| Crystal | Space group | Method | Remark | Mean altermagnetic splitting in HSE06 [eV] |
|---|---|---|---|---|
| rhombohedral BiFeO3 | R3c | a study of an altermagnet's splitting in HSE06 (with r²SCAN+U's k-mesh correction) | from a coarse k-mesh | 0.052 |
| CrVO4 | Pnma | a study of an altermagnet's splitting in HSE06 (with r²SCAN+U's k-mesh correction) | from a coarse k-mesh | 0.019 |
| LiMnBr3 | P6322 | a study of an altermagnet's splitting in HSE06 (with r²SCAN+U+rVV10's k-mesh correction) | - | 0.042 |
| Rb3TiCl4F2 | I4/mmm | a test of r²SCAN+rVV10's magnetic order (no splitting calculated) | - | 0.000 |
| K2PbCuCl6 | P21/c | a test of r²SCAN+rVV10's magnetic order (no splitting calculated) | - | 0.000 |
| Y2MnFeO6 | P21/c | a test of r²SCAN's magnetic order (no splitting calculated) | - | 0.000 |
| SrLaMnWO6 | I-4 | a test of r²SCAN+U's magnetic order (no splitting calculated) | - | 0.000 |
| CoMnO(AsO4) | C2/c | a test of r²SCAN+U's magnetic order (no splitting calculated) | - | 0.000 |
| VF4 | P21/c | a study of an altermagnet's splitting in HSE06 (with r²SCAN+U's k-mesh correction) | - | 0.013 |
| Ca2CrOsO6 | P21/m | a study of an altermagnet's splitting in HSE06 (with r²SCAN's k-mesh correction) | - | 0.025 |
| AgCoF5 | C2/c | a study of an altermagnet's splitting in HSE06 (with r²SCAN+rVV10's k-mesh correction) | - | 0.023 |
| SrCu2ZnO4 | I4mm | a study of an altermagnet's splitting in HSE06 (with r²SCAN's k-mesh correction) | - | 0.250 |
| AgMnCl3 | P6322 | a study of an altermagnet's splitting in HSE06 (with r²SCAN+rVV10's k-mesh correction) | from a coarse k-mesh | 0.056 |
| CuMnSeI | Cc | a study of an altermagnet's splitting in HSE06 (with r²SCAN's k-mesh correction) | - | 0.062 |
| ZnCr2O4 | Fd-3m | a test of r²SCAN+U's magnetic order (no splitting calculated) | - | 0.000 |
| FeGeVO5 | C2/c | a test of r²SCAN+U's magnetic order (no splitting calculated) | - | 0.000 |
| perovskite TmCrO3 | - | a study of an altermagnet's splitting in HSE06 (with r²SCAN+U's k-mesh correction) | from a coarse k-mesh | 0.023 |
| K4ScCr2F12 | Imma | a test of r²SCAN+U's magnetic order (no splitting calculated) | - | 0.000 |
| spinel Co2SiO4 | - | a test of r²SCAN+U's magnetic order (no splitting calculated) | - | 0.000 |
| Li2CrF6 | P42/mnm | a test of r²SCAN+U's magnetic order (no splitting calculated) | - | 0.000 |
| CrF3 | P42/mnm | a study of an altermagnet's splitting in HSE06 (with r²SCAN+U's k-mesh correction) | from a coarse k-mesh | 0.016 |
| NaMnF3 | Pnma | a study of an altermagnet's splitting in HSE06 (with r²SCAN+U's k-mesh correction) | - | 0.002 |
| Suzuki-phase Na6FeCl8 | - | a test of r²SCAN+U's magnetic order (no splitting calculated) | - | 0.000 |
| RuSbO4 | I41md | a study of an altermagnet's splitting in HSE06 (with r²SCAN's k-mesh correction) | from a coarse k-mesh | 0.095 |
| NaNd2RuO6 | P21/c | a study of an altermagnet's splitting in HSE06 (with r²SCAN's k-mesh correction) | from a coarse k-mesh | 0.026 |
| Na2MnSiO4 | Pc | a test of r²SCAN's magnetic order (no splitting calculated) | - | 0.000 |
| ZnMnSn2O6 | R3 | a test of r²SCAN+U's magnetic order (no splitting calculated) | - | 0.000 |
| CdMnO3 | Pnma | a test of r²SCAN+U's magnetic order (no splitting calculated) | - | 0.000 |
| Cu2Ni2PdF10 | P21/c | a study of an altermagnet's splitting in HSE06 (with r²SCAN+U's k-mesh correction) | from a coarse k-mesh | 0.041 |
| Ni2MnCl6 | Pnnm | a study of an altermagnet's splitting in HSE06 (with r²SCAN+U+rVV10's k-mesh correction) | - | 0.063 |
| Ca2ScOsO6 | P21/c | a study of an altermagnet's splitting in HSE06 (with r²SCAN's k-mesh correction) | - | 0.018 |
| NiTeO4 | P-421m | a test of r²SCAN+U's magnetic order (no splitting calculated) | - | 0.000 |